Crystal, Case, Functional, Remark, ΔE_diss(0 K) [eV]
reaction SiH₂(NH₂)₂(g) → SiH₂(NH₂)(g) + NH₂(g), -, B2GP-PLYP-D3(BJ)//ωB97X-D3(BJ), not checked against measurements, 4.51
gas-phase dissociation GaMe(OMe) → GaMe + OCH3, -, CCSD(T)//ωB97X-D3(BJ), not checked against measurements, 2.34
removal of one chlorine atom from an isolated CuCl(OH₂) molecule to leave Cu(OH₂), -, B2GP-PLYP-D3(BJ)//ωB97X-D3(BJ), not checked against measurements, 4.71
the gas-phase dissociation ZrCl3(OPh) → ZrCl3 + OPh, -, B2GP-PLYP-D3(BJ)//ωB97X-D3(BJ), not checked against measurements; spin-contaminated, 4.53
removal of one bromine atom from an isolated MoBr₅ molecule to leave MoBr₄, -, CCSD(T)//ωB97X-D3(BJ), not checked against measurements; some of this molecule's thresholds have a large triples correction, 1.26
the gas-phase dissociation IrCp(CO)(NH3) → Ir(CO)(NH3) + Cp, -, r2SCAN-D4//ωB97X-D3(BJ), not checked against measurements, 2.84
the gas-phase dissociation Nb(NtBu)H3 → NbH3 + NtBu, -, B2GP-PLYP-D3(BJ)//ωB97X-D3(BJ), not checked against measurements; a structure keeps a stray imaginary mode, 6.40
removal of one oxygen atom from an isolated WO₂Cl₂ molecule to leave WOCl₂, -, B2GP-PLYP-D3(BJ)//ωB97X-D3(BJ), not checked against measurements; a ground state's spin is unsure, 7.32
the gas-phase dissociation HC3N → CHCC + N, parent molecule: cyanoacetylene, r2SCAN-D4//ωB97X-D3(BJ), not checked against measurements, 8.16
the gas-phase dissociation SnMe(NH2) → Sn(NH2) + CH3, -, r2SCAN-D4//ωB97X-D3(BJ), not checked against measurements, 2.26
the gas-phase dissociation 1-C6H12 → CH2CHCH2CH2 + C2H5, parent molecule: 1-hexene, ωB97M-V//ωB97X-D3(BJ), not checked against measurements, 3.72
gas-phase dissociation MoCp2Br → MoCp2 + Br, -, PBE0-D3(BJ)//ωB97X-D3(BJ), not checked against measurements, 2.94
gas-phase dissociation Rh(cod) → Rh + cod, "cod: 1,5-cyclooctadiene", ωB97M-V//ωB97X-D3(BJ), not checked against measurements; a ground state's spin is unsure; an atom's spin-orbit lowering may be too small, 2.75
reaction FeH(CO)₂(g) → FeH(CO)(g) + CO(g), -, CCSD(T)//ωB97X-D3(BJ), not checked against measurements; a ground state's spin is unsure, 0.64
gas-phase dissociation SiMe3(NEt2) → SiMe3 + NEt2, -, PBE0-D3(BJ)//ωB97X-D3(BJ), not checked against measurements, 3.80
reaction Se(SiH₃)₂(g) → Se(SiH₃)(g) + SiH₃(g), -, CCSD(T)//ωB97X-D3(BJ), not checked against measurements, 3.24